We ran DFT (r2SCAN) on a single quintuple layer of In2S2Se in the α-In2Se3 type with S-In-Se-In-S atomic sheets from the bottom (in a form with sixfold metals and the middle anion off-centre, on its own relaxed lattice) (remark: not checked against measurements) and found that its energy relative to the polar form is -46.99 meV per 5-atom cell.
When an α-In2Se3-type monolayer of AlInSSe2 with Se-Al-S-In-Se stacking from the bottom (AbCaB (6-fold/6-fold, centred middle anion) vs. polar phase with 4-fold metal at bottom, variable cell) is calculated with DFT-PBEsol (remark: not checked against measurements), the energy relative to the polar form is 253.46 meV per 5-atom cell.
When an α-In2Se3-type monolayer of AlInS3 (S-Al-S-In-S from the bottom) (the polar form is the one with its fourfold metal below, in a form that is polar, but stacked as AbBaC, on its own relaxed lattice) is calculated with DFT-PBEsol (remark: not checked against measurements), the energy relative to the polar form is -5.74 meV per 5-atom cell.
We ran DFT-PBEsol on a single quintuple layer of Al2SSe2 in the α-In2Se3 type with Se-Al-S-Al-Se atomic sheets from the bottom (in a form that is polar, but stacked as AbBaC, on the polar form's lattice) (remark: not checked against measurements) and found that its energy relative to the polar form is 9.52 meV per 5-atom cell.
When a Ga2O3 monolayer in the α-In2Se3 structural family (in a form that is polar, but stacked as AbBaC, on its own relaxed lattice) is calculated with r²SCAN+rVV10 (remark: not checked against measurements), the energy relative to the polar form is 2.29 meV per 5-atom cell.
When an α-In2Se3-type monolayer of Ga2S3 (at +1% biaxial strain, in a form with both metals fourfold, on the polar form's lattice) is calculated with DFT (r2SCAN) (remark: not checked against measurements), the energy relative to the polar form is 54.00 meV per 5-atom cell.
When an α-In2Se3-type monolayer of AlGaTe3 (Te-Al-Te-Ga-Te from the bottom) (the polar form is the one with its fourfold metal below, in the reversed form with its fourfold metal above, on the polar form's lattice) is calculated with DFT (r2SCAN) (remark: not checked against measurements; the gap closes away from the polar form, so it's sensitive to the k-mesh; the polar form is unstable), the energy relative to the polar form is -362.10 meV per 5-atom cell.
We ran r²SCAN+rVV10 on an α-In2Se3-type monolayer of AlInSeTe2 (Te-Al-Se-In-Te from the bottom) (the polar form is the one with its fourfold metal below, in a form that is polar, but stacked as AbBaC, on its own relaxed lattice) (remark: not checked against measurements) and found that its energy relative to the polar form is 10.35 meV per 5-atom cell.
We ran DFT-PBEsol on a single quintuple layer of Ga2SSe2 in the α-In2Se3 type with S-Ga-Se-Ga-Se atomic sheets from the bottom (AbBaC-stacked polar form on the polar form's lattice, the polar form being the one with its fourfold metal below) (remark: not checked against measurements) and found that its energy relative to the polar form is 4.71 meV per 5-atom cell.
We ran DFT (LDA) on α-In2Se3-type Al2Se2Te QL, atomic order Se-Al-Se-Al-Te (bottom first) (the polar form is the one with its fourfold metal below, in a form with sixfold metals and the middle anion off-centre, on its own relaxed lattice) (remark: not checked against measurements; the gap closes away from the polar form, so it's sensitive to the k-mesh) and found that its energy relative to the polar form is 88.71 meV per 5-atom cell.
We ran r²SCAN+rVV10 on a single quintuple layer of In2SeTe2 in the α-In2Se3 type with Te-In-Se-In-Te atomic sheets from the bottom (in a form that is polar, but stacked as AbBaC, on its own relaxed lattice) (remark: not checked against measurements) and found that its energy relative to the polar form is 13.86 meV per 5-atom cell.
When a single quintuple layer of Ga2SeTe2 in the α-In2Se3 type with Te-Ga-Se-Ga-Te atomic sheets from the bottom (in a form that is polar, but stacked as AbBaC, on its own relaxed lattice) is calculated with DFT-PBEsol (remark: not checked against measurements; the gap closes away from the polar form, so it's sensitive to the k-mesh), the energy relative to the polar form is 23.65 meV per 5-atom cell.
When monolayer AlInSe3 in the α-In2Se3 structure with atomic sequence Se–Al–Se–In–Se from bottom to top (AbBaC-stacked polar form on the polar form's lattice, the polar form being the one with its fourfold metal below) is calculated with DFT-PBEsol (remark: not checked against measurements), the energy relative to the polar form is -2.35 meV per 5-atom cell.
We ran DFT (LDA) on α-In2Se3-type In2Se2Te QL, atomic order Se-In-Se-In-Te (bottom first) (the polar form is the one with its fourfold metal below, in a form with sixfold metals and the middle anion off-centre, on its own relaxed lattice) (remark: not checked against measurements; rough, as the gap is nearly or fully closed; the gap closes away from the polar form, so it's sensitive to the k-mesh) and found that its energy relative to the polar form is 7.82 meV per 5-atom cell.
We ran r²SCAN+rVV10 on an α-In2Se3-type monolayer of Al2S2Se (S-Al-Se-Al-S from the bottom) (in a form with sixfold metals and the middle anion centred (AbCaB), on the polar form's lattice) (remark: not checked against measurements) and found that its energy relative to the polar form is 109.91 meV per 5-atom cell.
When monolayer AlInTe3 in the α-In2Se3 structure with atomic sequence Te–Al–Te–In–Te from bottom to top (AbBaC-stacked polar form on the polar form's lattice, the polar form being the one with its fourfold metal below) is calculated with DFT (r2SCAN) (remark: not checked against measurements), the energy relative to the polar form is -1.68 meV per 5-atom cell.